DFT results

compound & symmetry & method & result \\
\hline
TiInBa$_{2}$Te$_{5}$ & #36 & r2SCAN+rVV10 shifted to the HSE06 gap & calculated onset above band gap 0.01 eV; onset of direct absorption at 10 per μm 2.10 eV; direct absorption at 589 nm 11 per μm; efficiency of an ideal solar cell 0.5 μm thick by direct absorption 30.5 % \\
PtPdZrSc & #216 & r2SCAN & electrons per atom (filled shells, Sc 3d) 1.7; band centre from the Fermi level (filled shells, Sc 3d) -2.82 eV; electrons per atom (filled shells, Zr 4d) 3.0; band centre from the Fermi level (filled shells, Zr 4d) -2.84 eV; electrons per atom (filled shells, Pd 4d) 9.3; band centre from the Fermi level (filled shells, Pd 4d) -3.74 eV \\